Crystal, System, Method, ¹¹B Fermi contact term A_iso [MHz], A_dip(¹¹B) (A∥ = A_iso + 2A_dip) [MHz], e²qQ/h for ¹¹B [MHz], N↑ − N↓ in the atom's Voronoi cell [electrons]
h-BN, "Al substituting for B paired with antisite B on the N sublattice, at the measured lattice, charge +3, spin 1/2, about Cs symmetry, nucleus: B with 3 N at 1.42 to 1.51 Å, 2.55 Å from the atom with the most spin, mean of 2 alike", PBEsol on HSE06 geometries, 15.2, 1.64, 3.38, 0.013